{"compound": "monoclinic O2Zr", "system": "substitutional Ag on the Zr site", "method": "r2SCAN with HSE06 band edges", "max. stable charge state q [e]": 1, "lowest charge state that is stable [e]": -3}
{"compound": "diamond cubic Si", "space_group": "Fd-3m", "system": "interstitial W, charge +1, spin 1/2, about C3v symmetry, nucleus: Si with 4 Si at 2.36 to 2.47 Å and 1 W at 2.73 Å, 2.73 Å from the atom with the most spin, mean of 3 alike", "method": "DD-PBE0 on HSE06 geometries", "remark": "sensitive to the k-mesh", "Voronoi spin population of the atom [electrons]": 0.063}
{"compound": "β-Si3N4(0001) without adsorbates", "system": "reaction Hf(NEtMe)4 → Hf(NEtMe)3* + NEtMe* (dissociative adsorption), 1.50 nm² surface cell", "method": "r2SCAN+rVV10", "d(Hf–N) at the TS (bond formed) [Å]": 2.17, "d(N–Si) at the TS (bond formed) [Å]": 1.78, "TS bond length of the Hf–N bond that is cleaved [Å]": 3.17, "lower limit of the transition-state imaginary frequency [cm^-1]": 62}
{"compound": "CH2C* dissociation into CH2* and C* on Pt(111)", "method": "harmonic transition-state theory on RPBE//rev-vdW-DF2", "log10 of the forward rate constant in s⁻¹ at 200 °C": -8.6, "log10 of the forward rate constant in s⁻¹ at 300 °C": -4.8, "log10 of the forward rate constant in s⁻¹ at 400 °C": -2.1, "log10 of the reverse rate constant in s⁻¹ at 300 °C, per site at unit coverages": 1.0}
{"compound": "monoclinic O3W", "space_group": "P21/c", "system": "K interstitial defect, best-case growth conditions for incorporation, μ_K = -3.17 eV with the elemental standard state as zero", "method": "r2SCAN with HSE06 band edges", "remark": "a lower state may be missing; not checked against measurements", "formation energy in the +1 charge state with the Fermi level at the valence band maximum [eV]": -1.61, "energy of defect formation with the Fermi level at the gap centre [eV]": -0.06}
{"compound": "cleavage of the SiHCl–H bond in gas-phase SiH2Cl", "method": "CCSD(T)//ωB97X-D3(BJ)", "remark": "not checked against measurements", "dissociation energy at 0 K [eV]": 2.49}
{"compound": "AlN(10-10) fully covered by NH2 on the top Al sites and H on the top N sites, one per site", "system": "reaction N-H* + ZnEt2 → N-ZnEt* + C2H6 (first ligand exchange), 0.93 nm² surface cell", "method": "transition-state theory on r2SCAN+rVV10", "remark": "this method missed its lab check on barriers", "log10 of the rate coefficient in s⁻¹ for crossing the barrier out of the adsorbed state at 100 °C": 5.9, "log10 of the rate coefficient in s⁻¹ for crossing the barrier out of the adsorbed state at 200 °C": 7.2, "log10 of the rate coefficient in s⁻¹ for crossing the barrier out of the adsorbed state at 300 °C": 8.1, "log10 of the rate coefficient in s⁻¹ for crossing the barrier out of the adsorbed state at 400 °C": 8.7}
{"compound": "ZrO2 in the monoclinic P21/c structure with 4.69% O-site vacancies, uncompensated", "system": "Zr32O61 cell at its equilibrium lattice parameters", "method": "r2SCAN+rVV10", "remark": "not checked against measurements", "relative energy (polar Pca2_1 phase = 0) [meV per formula unit]": -24.6}
{"compound": "dissociative electron capture by CrS yielding Cr⁻ + S in the gas phase", "method": "r2SCAN-D4//ωB97X-D3(BJ)", "remark": "not checked against measurements", "thermochemical threshold at 0 K [eV]": 3.02}
{"compound": "clean C54-TiSi2(001)", "system": "reaction [C6H6N]* + MoO2Cl2 → Cl* + [C6H6N]MoO2Cl* at a full inhibitor layer of aniline (bound by aniline → C6H6N* + H*; 4.5 per nm²), 10 Pa gas pressure, 1.57 nm² cell", "method": "transition-state theory on r2SCAN+rVV10", "remark": "not checked against measurements; from a constrained structure, not a true saddle; the slab has a lower form; the top may be a constrained point on the way into the layer; with estimated vibrations", "Arrhenius Ea of the reaction from the adsorbed state at 400 °C [eV]": 1.10, "log10 of the pre-exponential factor for the reaction from the adsorbed state in s⁻¹ at 400 °C": 12.2, "log10 of the forward rate constant from the adsorbed state (s⁻¹) at 400 °C": 4.0, "log10 of the reverse rate constant in s⁻¹ at 400 °C": -5.0, "log10 γ (γ = reaction probability per collision) at 400 °C": -10.8}
{"compound": "CuAl2", "space_group": "I4/mcm", "system": "interstitial I, another low site, I takes a site of Al and pushes that atom out, I next to 4 Cu and 12 Al, host Al displaced off the lattice sites, 0.18 Å from the nearest ideal Al site", "method": "r2SCAN", "closest I-Cu contact [Å]": 2.71, "closest I-Al contact [Å]": 2.98}
{"compound": "a Si dangling bond (backed by three O) near the interface of SiO2 on Si0.5Ge0.5(001) strained to Si", "system": "3.6 Å into the amorphous SiO2 from interface 2, total charge 0, reaction: Si• + HCl → Si-Cl + H", "method": "r2SCAN + transition-state theory with a kT/h prefactor", "remark": "one path at one site in one model; an end point may not be fully relaxed; not checked against measurements", "order of magnitude, log10(k/s⁻¹), of the forward rate with zero-point vibrational energy correction at 125 °C": 9.7, "order of magnitude, log10(k/s⁻¹), of the forward rate with zero-point vibrational energy correction at 400 °C": 11.2, "base-10 logarithm of the reverse rate constant (s⁻¹) including zero-point energy at 125 °C": 2.8, "base-10 logarithm of the reverse rate constant (s⁻¹) including zero-point energy at 400 °C": 7.2}
{"compound": "fcc Ir(111) with one adsorbed C atom per cell", "system": "102 Å² surface cell", "method": "LAK + Boltzmann transport", "remark": "the same calculation in r2SCAN missed its lab check", "fraction of drift momentum lost in surface scattering, 1 - p (0 if specular)": 0.689, "surface-scattering contribution to the resistivity–thickness product per surface, thick-film limit [μΩ cm nm]": 4.08, "diffuse scattering cross-section per defect, σ_diff [Å²]": 21.6, "defect contribution to resistivity times film thickness, relative to the clean surface and normalized to 1 defect/nm² [μΩ cm nm]": 1.28}
{"compound": "native cobalt oxide, modelled as wurtzite CoO(0001) with 5.7 bridging OH/nm²", "system": "reaction OH* + H2 → H* + H2O, 10 Pa gas pressure, 1.40 nm² cell", "method": "transition-state theory on optB88-vdW//r2SCAN+rVV10", "remark": "r2SCAN+rVV10 missed its lab check on barriers; this method nearly closes the oxide's gap; with estimated vibrations", "log10(net TOF / s⁻¹) at 150 °C, without competing reactions": -6.8, "log10(net TOF / s⁻¹) at 250 °C, without competing reactions": -4.3, "log10(net TOF / s⁻¹) at 350 °C, without competing reactions": -2.7, "log10(net TOF / s⁻¹) at 450 °C, without competing reactions": -1.5}
{"compound": "Al3Sc", "space_group": "Pm-3m", "system": "W on Sc's site at the coherent twin boundary on (111), a mirror twin", "method": "r2SCAN (VASP)", "ΔV_rel at a site remote from the fault plane [Å^3]": -10.4}
{"compound": "clean Rh(111) surface", "system": "surface Rh atom (bonded to 9 Rh, and to Si of the adsorbate; 0.1 Å above the adsorbate-free surface's top heavy atom) beside reacted SiH3 (split into SiH (on Rh) and 2 × H (on Rh)), θ = 1.01 nm⁻²", "method": "r2SCAN on r2SCAN+rVV10 geometries", "remark": "other products may be lower", "Bader charge on Rh in the ground state [e]": -0.38, "atoms-in-molecules (AIM) charge on Rh with the core vacancy present and its charge counted [e]": -0.42}